DFT results

crystal & space group & case & functional & remark & result \\
\hline
PtSn & Pm-3m, No. 221 & in the unit cell of CoSn & LDA & - & bulk modulus 441 GPa \\
MnZnOS & P3m1, No. 156 & uniaxial ε_[0001] = -2.25%, ε$_{⊥}$ = 0 & SevenNet-l3i5 (machine-learned potential) & without LO-TO splitting & ω$_{max}$(Γ) 412 cm^-1 \\
Zn2SSe & P3m1 & - & PBE & - & density ρ 4.587 g cm⁻³; average nearest-neighbor distance 2.392 Å; length of lattice vector a 3.948 Å; c-axis length 6.484 Å; ⟨d$_{NN}$⟩ (Zn site, 4-fold coordination) 2.423 Å \\
β-LaSc$_{3}$B$_{4}$O$_{12}$ & - & - & r2SCAN & doubtful: it includes the strain energy of another functional's geometry & E$_{form}$ -3.33 eV atom⁻¹ \\
HfTiWC & P-6m2, No. 187 & - & MACE-MPA-0 (machine-learned potential) & - & E$_{form}$ -0.30 eV atom⁻¹ \\
NaCuClI & P4/mmm, No. 123 & - & PBE & - & E$_{form}$ -0.86 eV atom⁻¹ \\
ScZn4 & I4/mmm & - & PET-MAD-S 1.6 (machine-learned potential) & - & polycrystalline shear modulus in the Voigt-Reuss-Hill approximation 29.15 GPa; polycrystalline Young's modulus (Hill) 77.84 GPa; isotropic Poisson ratio (VRH) 0.335; isotropic aggregate V$_{P}$ 4.282 km/s; transverse wave speed c$_{T}$ in a polycrystalline solid 2.133 km/s; Debye temperature from elastic constants 283.4 K \\
MgAg$_{2}$ & Cmcm, No. 63 & under 4 GPa & EAM (force field) & - & min. optical phonon freq. at Γ (imag. as negative) 73.87 cm^-1 \\
AuIn$_{3}$ & P4/mmm, No. 123 & - & MACE-MPA-0 (machine-learned potential) & doubtful: it relaxed to a cell whose proportions differ from the given one's by over 8% & E$_{form}$ -0.08 eV atom⁻¹ \\
PdPtGeSi & Pm, No. 6 & - & PBEsol & - & density of states within about 0.2 eV of the Fermi energy 0.252 states/eV per atom \\
MgZn$_{5}$O$_{6}$ & Cm, No. 8 & (001) biaxial strain, ε = -3.6% & SevenNet-0 (machine-learned potential) & - & atomic volume 11.9 Å^3/atom \\
wurtzite GaP & - & under uniaxial strain of +0.5% in the [11-20] direction & SevenNet-0+D3(BJ) (machine-learned potential) & - & min. optical phonon freq. at Γ (imag. as negative) 78.24 cm^-1 \\
ZrGeSi2O8 & I-4 & +1.5% biaxial strain in the (001) plane & SevenNet-0+D3(BJ) (machine-learned potential) & - & energy difference ΔE with respect to the unstrained lattice 5.143 meV per atom; half-trace of the in-plane stress tensor (compression negative) 5.820 GPa \\
PbSrZrSnO$_{6}$ & F-43m, No. 216 & - & r2SCAN & - & density ρ 7.190 g cm⁻³; average nearest-neighbor distance 2.215 Å; length of lattice vector a 8.218 Å; ⟨d$_{NN}$⟩ (Pb site, 12-fold coordination) 2.905 Å \\
RhO$_{2}$ & - & two-dimensional structure, ε$_{biax}$ = +1% in plane & PET-OMat-S (machine-learned potential) & without LO-TO splitting & ω$_{max}$(Γ) 506 cm^-1 \\
cubic Ba$_{2}$BiTaO$_{6}$ & - & under uniaxial strain of +1% in the [111] direction & PET-MAD-S 1.6 (machine-learned potential) & - & atomic volume 15.9 Å^3/atom \\